- monoclinic naphthalene in P2₁/c: r2SCAN+D3(BJ) lowest optical phonon frequency at Γ (imaginary shown as negative) 61.67 cm^-1
- monoclinic CCl₃F₃Si in C2/m: SevenNet-l3i5+D3(BJ) (machine-learned potential) lowest optical phonon frequency at Γ (imaginary shown as negative) 25.60 cm^-1